When Pd<sub>5</sub>Pt<sub>4</sub>Si<sub>4</sub> (I4/m) is calculated with DFT (r2SCAN), the states at the Fermi level is 0.23 per eV per atom.
We ran DFT (r2SCAN) on La2Rh7P4 (Pmn21) and found that its states at the Fermi level is 0.47 per eV per atom.
When HfZrNiCu (Amm2) is calculated with DFT (r2SCAN), the states at the Fermi level is 0.73 per eV per atom.
We ran DFT (r2SCAN) on Mn<sub>2</sub>GaC MAX phase and found that its states at the Fermi level is 0.39 per eV per atom.
When Dy<sub>5</sub>Pd<sub>2</sub>In<sub>4</sub> (Pbam) is calculated with DFT (r2SCAN), the states at the Fermi level is 0.60 per eV per atom.
We ran DFT (r2SCAN) on BaAg<sub>3</sub>Cd<sub>2</sub> (P6/mmm) and found that its states at the Fermi level is 0.39 per eV per atom.
We ran DFT (r2SCAN) on MnIr<sub>4</sub>CuGa<sub>2</sub> (P4/mmm) and found that its states at the Fermi level is 0.44 per eV per atom.
When Y5ZrCu4 (P4/mmm) is calculated with DFT (r2SCAN), the states at the Fermi level is 0.64 per eV per atom.